Calculated properties

Calculations on a Ga atom (bonded to 5 O; 3.86 Å from the defect) at an O vacancy (charge 0; the missing O was bonded to 1 Ga and 2 Zn; nearest metals Zn at 1.4 Å, Zn at 1.6 Å, Ga at 1.6 Å, Zn at 3.5 Å and Ga at 3.6 Å) in underdense amorphous InGaZnO₄ of density 5.24 g/cm³ with r²SCAN (remark: such values missed their lab check; a learned potential made the glass; the sign means little, as η is near 1) yield a quadrupole coupling C_Q of ⁷¹Ga of 8.5 MHz and a field-gradient asymmetry η of 0.99.
With HSE06 on r2SCAN geometries, we obtain for a Ga atom (bonded to 4 O at 1.81 to 1.91 Å) in amorphous indium gallium zinc oxide with an atomic ratio of In:Ga:Zn = 4:2:3 (defect-free quenched configuration #4) (remark: such values missed their lab check; a learned potential made the glass) a quadrupole coupling C_Q of ⁷¹Ga of 18.8 MHz.
Calculations on a Ga atom (bonded to 5 O; 3.75 Å from the defect) at interstitial H (charge -1; as H on metal; nearest metals Ga at 1.6 Å, Ga at 2.1 Å, Ga at 2.8 Å, Ga at 2.8 Å and Ga at 3.5 Å) in amorphous-phase Ga₂O₃ with HSE06 on r2SCAN geometries (remark: such values missed their lab check; a learned potential made the glass; usually not the lowest form at this charge) yield a quadrupole coupling C_Q of ⁷¹Ga of 13.6 MHz.
Calculations on a Ga atom (bonded to 5 O at 1.87 to 2.09 Å) in amorphous indium gallium zinc oxide with an atomic ratio of In:Ga:Zn = 1:3:2 (defect-free quenched configuration #4) with r²SCAN (remark: such values missed their lab check; a learned potential made the glass) yield a quadrupole coupling C_Q of ⁷¹Ga of -12.9 MHz and a field-gradient asymmetry η of 0.37.
Calculations on a Ga atom (bonded to 5 O; 3.16 Å from the defect) at an O vacancy holding one H (charge +1; as H on metal; the missing O was bonded to 3 In and 1 Ga; nearest metals In at 2.2 Å, In at 2.3 Å, Zn at 2.8 Å, In at 2.8 Å and Ga at 3.3 Å) in amorphous In-Ga-Zn oxide (In:Ga:Zn = 4:1:1) with r²SCAN (remark: such values missed their lab check; a learned potential made the glass; the sign means little, as η is near 1) yield a quadrupole coupling C_Q of ⁷¹Ga of 6.4 MHz and a field-gradient asymmetry η of 0.92.
With r²SCAN, we obtain for a Ga atom (bonded to 5 O; 2.82 Å from the defect) at an O vacancy holding one H (charge -1; as H on metal; the missing O was bonded to 3 Ga; nearest metals Ga at 1.8 Å, Ga at 1.9 Å, Ga at 2.3 Å, Zn at 3.1 Å and Zn at 3.2 Å) in amorphous GaZnO_x (Ga/Zn = 1/1) (remark: such values missed their lab check; a learned potential made the glass; metals trap two of the electrons, and in HSE06 such forms are almost never as stable as charge +1) a quadrupole coupling C_Q of ⁷¹Ga of -19.8 MHz and a field-gradient asymmetry η of 0.45.
With LAK on r2SCAN geometries, we obtain for a Ga atom (bonded to 4 O; 3.56 Å from the defect) at interstitial H (charge +1; as a hydroxyl; nearest metals In at 2.7 Å, In at 2.7 Å, In at 2.7 Å, Ga at 3.0 Å and In at 3.3 Å) in amorphous In-Ga oxide (In:Ga = 1:1) (remark: such values missed their lab check; a learned potential made the glass; the sign means little, as η is near 1) a quadrupole coupling C_Q of ⁷¹Ga of -22.4 MHz.
With r²SCAN, we obtain for a Ga atom (neighbours O at 1.85, 1.88 and 1.93 Å; H at 1.64 Å; nearest metal Ga at 3.06 Å; 1.64 Å from the defect) at an O vacancy holding one H (charge +1; as H on metal; the missing O was bonded to 2 Ga and 1 Zn; nearest metals Ga at 1.9 Å, Ga at 2.0 Å, Ga at 3.2 Å, Ga at 3.3 Å and Zn at 3.5 Å) in amorphous GaZnO_x (Ga/Zn = 5/1) (remark: such values missed their lab check; a learned potential made the glass) a quadrupole coupling C_Q of ⁷¹Ga of 18.0 MHz and a field-gradient asymmetry η of 0.36.
With r²SCAN, we obtain for a Ga atom (bonded to 4 O; 3.01 Å from the defect) at an O vacancy holding two H (charge +2; as one H on metal and a hydroxyl; the missing O was bonded to 1 In, 1 Ga and 1 Zn; nearest metals Ga at 1.8 Å, Zn at 2.1 Å, In at 2.1 Å, Ga at 3.0 Å and Zn at 3.6 Å) in amorphous indium gallium zinc oxide with an atomic ratio of In:Ga:Zn = 2:1:1 (remark: such values missed their lab check; a learned potential made the glass; includes a lasting rearrangement of the glass) a quadrupole coupling C_Q of ⁷¹Ga of 24.7 MHz and a field-gradient asymmetry η of 0.33.
With HSE06 on r2SCAN geometries, we obtain for a Ga atom (bonded to 4 O at 1.83 to 1.89 Å) in amorphous GaZnO_x (Ga/Zn = 2/1) (defect-free quenched configuration #2) (remark: such values missed their lab check; a learned potential made the glass) a quadrupole coupling C_Q of ⁷¹Ga of -14.4 MHz.
Calculations on a Ga atom (bonded to 4 O; 3.47 Å from the defect) at interstitial H (charge -1; as a hydroxyl; nearest metals In at 2.6 Å, In at 2.6 Å, In at 2.7 Å, Ga at 2.8 Å and Ga at 2.9 Å) in amorphous InGaO_x (In/Ga = 3/1) with r²SCAN (remark: such values missed their lab check; a learned potential made the glass; it may ionize in a larger cell; metals trap two of the electrons, and in HSE06 such forms are almost never as stable as charge +1) yield a quadrupole coupling C_Q of ⁷¹Ga of 19.8 MHz and a field-gradient asymmetry η of 0.12.
Calculations on a Ga atom (bonded to 5 O; 3.25 Å from the defect) at interstitial H (charge -1; as H on metal; nearest metals Ga at 1.6 Å, In at 1.9 Å, Ga at 2.7 Å, Zn at 3.1 Å and Ga at 3.2 Å) in amorphous In-Ga-Zn oxide (In:Ga:Zn = 2:2:1) with LAK on r2SCAN geometries (remark: such values missed their lab check; a learned potential made the glass; usually not the lowest form at this charge) yield a quadrupole coupling C_Q of ⁷¹Ga of -10.4 MHz.
Calculations on a Ga atom (bonded to 5 O; 3.97 Å from the defect) at an O vacancy holding two H (charge 0; as two H on metals; the missing O was bonded to 1 In and 2 Ga; nearest metals Ga at 1.8 Å, In at 2.1 Å, Ga at 2.5 Å, Zn at 3.3 Å and Ga at 3.4 Å) in amorphous indium gallium zinc oxide with an atomic ratio of In:Ga:Zn = 2:3:1 with r²SCAN (remark: such values missed their lab check; a learned potential made the glass) yield a quadrupole coupling C_Q of ⁷¹Ga of 15.6 MHz and a field-gradient asymmetry η of 0.33.
Calculations on a Ga atom (bonded to 4 O at 1.81 to 1.91 Å) in amorphous indium gallium zinc oxide with an atomic ratio of In:Ga:Zn = 1:2:1 (defect-free quenched configuration #1) with r²SCAN (remark: such values missed their lab check; a learned potential made the glass) yield a quadrupole coupling C_Q of ⁷¹Ga of 29.6 MHz and a field-gradient asymmetry η of 0.70.
With LAK on r2SCAN geometries, we obtain for a Ga atom (neighbours O at 1.84, 1.88 and 1.89 Å; H at 1.59 Å; nearest metal Ga at 2.88 Å; 1.59 Å from the defect) at an O vacancy holding one H (charge -1; as H on metal; the missing O was bonded to 2 In and 1 Ga; nearest metals Ga at 1.9 Å, In at 2.2 Å, In at 2.5 Å, In at 3.5 Å and In at 3.7 Å) in amorphous In-Ga-Zn oxide (In:Ga:Zn = 3:1:1) (remark: such values missed their lab check; a learned potential made the glass; it may ionize in a larger cell; metals trap two of the electrons, and in HSE06 such forms are almost never as stable as charge +1) a quadrupole coupling C_Q of ⁷¹Ga of 16.6 MHz and a field-gradient asymmetry η of 0.78.
With r2SCAN with semicore states, we obtain for a Ga atom (bonded to 4 O at 1.84 to 1.86 Å) in amorphous GaZnO_x (Ga/Zn = 1/2) (defect-free quenched configuration #1) (remark: such values missed their lab check; a learned potential made the glass) a quadrupole coupling C_Q of ⁷¹Ga of 10.4 MHz.
With HSE06 on r2SCAN geometries, we obtain for a Ga atom (bonded to 4 O at 1.79 to 1.89 Å) in amorphous In-Ga-Zn oxide (In:Ga:Zn = 1:1:4) (defect-free, quenched sample 3) (remark: such values missed their lab check; a learned potential made the glass; the sign means little, as η is near 1) a quadrupole coupling C_Q of ⁷¹Ga of 11.6 MHz.